Sc3O4 [#63] / r2SCAN / ΔHf: -3.62 eV per atom